Simulation summary

Al-site Ti at the symmetric tilt grain boundary with (112) boundary plane and [1-10] tilt axis in θ-CuAl2, areal solute density 1/0.83 nm⁻² by RPBE (remark: not checked against measurements) -> segregation energy from a substitutional site in bulk CuAl2 (negative if bound) (most stable site) -0.43 eV